First-principles data

Calculations on MoO2Br2 on Mo(110) with 7.1 preadsorbed NH per nm² (1.12 nm² cell) with rev-vdW-DF2 (remark: this method missed its lab check on clean surfaces; the layer rearranges into a higher form than its reference, and a lower one may exist; the layer has a lower arrangement that the search missed; the search may have missed a lower arrangement of the layer) yield an adsorption energy (negative if bound) of -4.81 eV.

Calculations on the reaction BO* → B* + O* on Al/Sc-terminated Al3Sc(111) with optB88-vdW//rev-vdW-DF2 (remark: not checked against measurements; the surface itself rearranges; an adsorbed atom has sunk below the surface) yield a reaction energy (each species adsorbed separately) of -0.91 eV.

With PBEsol ΔSCF on r²SCAN+rVV10 geometries, we obtain for a C atom (bonded to 2 H, C and Zn) of intact adsorbed ZnEt2 on clean (-111)-oriented monoclinic HfO2 surface (coverage 0.76 per nm²) (remark: not checked against measurements) a core-level C 1s binding-energy shift (relative to C bonded to 2 H, C and Zn in gaseous ZnEt2) of -0.63 eV.

Calculations on the gas-phase dissociative electron attachment e⁻ + FeH2(CO) → FeH2⁻ + CO with PBE0-D3(BJ)//ωB97X-D3(BJ) (remark: not checked against measurements; a ground state's spin is unsure) yield a thermochemical threshold energy at 0 K of -0.44 eV.

Calculations on HfCl4 adsorbed on a full inhibitor layer of aniline (bound by aniline + OH* → C6H6N* + H2O; 2.7 per nm²), less one molecule per cell, on a-MoO3 with 4.1 OH/nm² (Mo native oxide model) (1.46 nm² cell) with rev-vdW-DF2//r²SCAN+rVV10 (remark: not checked against measurements; one patch of a glass that a learned potential made) yield a molecular adsorption energy (negative if bound) of -1.14 eV.

With r²SCAN+rVV10, we obtain for wurtzite Al0.75Sc0.25N with Zr on 6.25% of the cation sites and compensating vacancies on 2.08% of the cation sites ((0001) film at +1% biaxial strain, one quasi-random Al32Sc12Zr3N48 cell) a mean Born effective charge of N (perpendicular to c) of -2.76 e and a mean Born effective charge of N (along c) of -3.00 e.

With r2SCAN, we obtain for N interstitial in a TiN(111)/amorphous HfO2/TiN(111) stack containing 5.2 additional O per nm² (1.6 Å from the electrode's outer plane at interface 1, 8.6×10¹³ per cm²) (remark: one site in one model; the defect moves or rebonds away from this site; includes a wider rearrangement of the stack; not checked against measurements) a formation energy at the electrode's Fermi level (against N2 molecules) of -3.82 eV.

With PBEsol on HSE06 geometries, we obtain for the hydrogen–gallium complex (H_i–Ga_Si) in α-quartz SiO2 (P3_221) (charge +1, spin 1/2, about C1 symmetry) (remark: HSE06, which gave the structure, may spread the hole too far) a net spin on all the Ga atoms of 0.00 electrons, a net spin on all the H atoms of 0.00 electrons, a net spin on all the O atoms of 1.02 electrons and a net spin on all the Si atoms of -0.02 electrons.

With PBEsol on HSE06 geometries, we obtain for the vacancy–carbon complex (VO–CO) in m-ZrO2 (charge -1, spin 1/2, on the O site with 4 Zr at a mean 2.21 Å and the O site with 3 Zr at a mean 2.09 Å, about C1 symmetry, nucleus: Zr with 5 O at 2.11 to 2.20 Å and 1 C at 2.12 Å, 4.15 Å from the atom with the most spin) (remark: hardly checked against measurements for such a metal; much of the isotropic part may be the PAW potential's error; the isotropic part is numerically unsure by about 3 MHz; the orbital term is left out, and may be large; the isotropic part lacks core polarization) an isotropic ⁹¹Zr hyperfine coupling a of -18.5 MHz.

With rev-vdW-DF2, we obtain for the Pt_Si defect in the topmost plane of the Si-terminated (021) surface of ZrSi2 (axes c < a < b) (remark: this method missed its lab check on pure metals) a substitution energy (Pt taken from solid Pt, Si returned to solid Si) of 0.12 eV and a segregation energy (from the like site 5.6 Å deep, negative if this site is favored) of -0.28 eV.

With BEEF-vdW on rescaled rev-vdW-DF2 geometries, we obtain for I in place of one Al atom in the top plane of the Al/Ni-terminated NiAl(110) surface (I relaxes off the site) (remark: the same calculation in rev-vdW-DF2 missed its lab check on pure metals; metastable, as the impurity lies lower away from the site) a substitution energy (I taken from gaseous HI minus ½ H2, Al returned to solid Al) of 0.54 eV and a segregation energy (from the like site 4.2 Å deep, negative if this site is favored) of -4.15 eV.

Calculations on an individual Ru adatom at the Cu(111) B-step with triangular microfacets with r²SCAN+rVV10 (remark: this method missed its lab check on metal adatoms; the adatom is metastable, as it's lower once it enters or rearranges the surface) yield an adsorption energy at the step's foot, from the free atom (negative if bound) of -4.461 eV.